According to r2SCAN+rVV10, FeTa<sub>5</sub> [P4/mmm] (-1.2% biaxial strain in the (100) plane) has a density of states N(E) averaged over approximately E<sub>F</sub> ± 0.2 eV of 0.855 states/eV per atom, a spin polarisation of the electronic states near the Fermi level of 5.42 %, a maximum local spin moment of 1.660 μ_B, a strain energy of 4.284 meV per atom and a mean in-plane stress σ<sub>∥</sub> (positive = tensile) of -3.176 GPa.
According to DFT (r2SCAN), ordered RuCuZn<sub>1.5</sub>Cd<sub>0.5</sub> [Fmmm] (+1% biaxial strain in the (001) plane) has a density of states N(E) averaged over approximately E<sub>F</sub> ± 0.2 eV of 0.393 states/eV per atom, a strain energy of 2.311 meV per atom and a mean in-plane stress σ<sub>∥</sub> (positive = tensile) of 2.537 GPa.